| Formula | Space group | Case | Functional | Δz of surface K (positive away from the slab center) [Å] |
|---|---|---|---|---|
| KSrPS$_4$ | Pnma | (210) face, terminated by K over S | r2SCAN+rVV10 | -0.24 |